Computed values

* Ti-O bond breaking by Cl⁻(aq) in TiO2 modeled as a Ti(OH)3-OTi(OH)3 cluster, 3 further explicit waters, etchant at 1 mol/L, a path on which the metal first binds the new group: ωB97M-V/SMD//B3LYP-D4 (remark: this method missed its lab check; the change with temperature is unreliable; the metal has fewer neighbors than in many solids, so may react far more easily than its film; the metal may hold too few waters; ωB97M-V's barriers on metals are below measured ones; forms with a further bridge, which can be much lower, were left out) Gibbs energy barrier at 80 °C (largest rise from the reactants or any minimum reached first) 69.6 kJ/mol, log10 of the Eyring rate per bond in s⁻¹ (80 °C, 1 mol/L of etchant) 2.6
* elementary step SiH3F* → SiH2F* + H* at the Si/Ti-terminated (0001) surface of Ti5Si3: RPBE//rev-vdW-DF2 (remark: the saddle has no imaginary mode on a rigid slab; its magnetic state may differ from rev-vdW-DF2's; the program warned about an electronic state; the barrier may be too low, as DFT didn't follow the whole path; it probably has a faster way to split; the saddle is mainly another motion than the bond's breaking) energy of the transition state relative to the gas-phase reactant -1.19 eV
* electron-attachment-induced cleavage of vapor-phase SnFCl2 into neutral SnFCl and the atomic chlorine anion: r²SCAN-D4//ωB97X-D3(BJ) (remark: not checked against measurements) thermochemical threshold energy at 0 K -1.66 eV
* (20-25) twin grain boundary in WC-structure TaN: DFT-PBEsol (remark: not checked against measurements) grain boundary energy 2.229 J/m²
* sapphire (Al2O3), H–N defect pair (H_{i}–N_{O}), charge 0, C1 symmetry, local vibrational mode: the 2nd highest of 3, a bend or wag of H across its bond to N: DFT-r2SCAN harmonic wavenumber 1257 cm-1, harmonic wavenumber (D in place of the defect's H) 919 cm-1
* bond scission of adsorbed C2H4 that gives CH2CH* and H* on iridium (111): harmonic transition-state theory on rev-vdW-DF2 (remark: this method missed its lab check on barriers) log10 of the forward rate constant in s⁻¹ (200 °C) 10.9, log10 of the forward rate constant in s⁻¹ (300 °C) 11.2, log10 of the forward rate constant in s⁻¹ (400 °C) 11.4, log10 of the backward rate constant in s⁻¹ (300 °C, per site at unit coverages) 8.8, log10 of the reaction probability per collision from the gas (300 °C) 0.0
* gas-phase reaction Al(iPr)3 + H2O → Al(iPr)2(OH) + C3H8: ωB97M(2)//PBE0-D3(BJ) (remark: not checked against measurements) reaction enthalpy at 298 K -162.3 kJ/mol
* reaction ZrI4* + H* → ZrI3* + HI* on Si-terminated ZrSi2(021) (axes c < a < b): RPBE//rev-vdW-DF2 (remark: the saddle is mainly another motion than the bond's breaking) activation barrier from the separately adsorbed reactants 1.76 eV
* amorphous AlN, reaction Al-N + HF → Al-F + H-N of one molecule with one Al-N bond, lowest found in a search over such bonds: rev-vdW-DF2 on r²SCAN+rVV10 geometries (remark: the same calculation in r2SCAN+rVV10 missed its lab check on reaction energies; a learned potential made the glass; the search is unsure in glasses with a metal; the attacked bond doesn't fully break) reaction energy (from the free gas and the empty glass, negative if favourable) -2.23 eV
* TS1 (NbO(OH)2-ONbO(OH)2 + HCl, Nb–O cleavage, Nb2O5 cluster model, aq.), 3 further explicit waters, etchant at 1 mol/L, its parts already together, a path on which the metal first binds the new group; at this point: Nb-Cl forms: ωB97M-V/SMD//B3LYP-D4 Nb-O Wiberg bond order (bond to the leaving group) 0.84, intrinsic atomic orbital charge on the central Nb 1.85 e, intrinsic atomic orbital charge on the leaving O -0.80 e, Nb-Cl Wiberg bond order (forming bond) 0.13
* bare Ru(0001) slab, reaction HfCl4 → HfCl3* + Cl* at a full inhibitor layer of benzaldehyde (bound by benzaldehyde → C7H5O* + ½ H2; 2.5 per nm²), 1.57 nm² cell, gas at 10 Pa: transition-state theory on rev-vdW-DF2//r²SCAN+rVV10 (remark: not checked against measurements; the inhibitors move aside, over an unknown barrier; the product can fall back, so it assumes a further step that takes 1 s; with estimated vibrations) log10 of the net rate per site in s⁻¹, ignoring competing reactions (150 °C) -6.6, log10 of the net rate per site in s⁻¹, ignoring competing reactions (250 °C) -7.9, log10 of the net rate per site in s⁻¹, ignoring competing reactions (350 °C) -8.7
* AlMe3 adsorbed on fluorinated bixbyite Y2O3(111), with 3.1 bridging F per nm², coverage 0.52 per nm², intact: ωB97M-V//r²SCAN+rVV10 (remark: not checked against measurements; counts from the monomer, though the vapour can be largely dimers) adsorption energy (negative if bound) -2.57 eV
* 5-layer stack of BN in Ab Ca Ab Bc Ca stacking, sites lettered from the bottom, anions in capitals: HSE06 on r²SCAN+rVV10 geometries (remark: not checked against measurements) valence band maximum relative to the vacuum above (at 0.95 of the way from Γ to K) -6.318 eV, share of the valence band maximum on layer 1 from the bottom 16 %, share of the valence band maximum on layer 2 from the bottom 76 %, share of the valence band maximum on layer 3 from the bottom 8 %, share of the valence band maximum on layer 4 from the bottom 0.00 %, share of the valence band maximum on layer 5 from the bottom 0.00 %
* hydroxylated β-Ga2O3(010) (5.8 terminal and 5.8 bridging OH/nm²) after adsorption of 1.5 HF/nm², 1.37 nm² cell: r²SCAN+rVV10 shift of the vacuum level from the unmodified surface (against the potential deep in the slab) 0.28 eV
* amorphous SiO2 bearing 4.1 OH per nm², with adsorbed H2O, coverage 0.69 per nm², intact: r²SCAN+rVV10 (remark: one small patch, and a learned potential made the glass; the surface is metastable, as it has a lower form) net Bader charge on the adsorbate 0.03 e, vacuum level shift on adsorption 0.25 eV
* the aqueous cleavage of the Si-Si bond of Si(SiH3)(OH)2-SiH3 (a cluster model of silicon) by HF, 3 further explicit waters, etchant at 1 mol/L, associative path: ωB97M-V/C-PCM//B3LYP-D4 (remark: this method missed its lab check; the change with temperature is unreliable) log10 of the Eyring rate per bond in s⁻¹ (80 °C, 1 mol/L of etchant) -0.7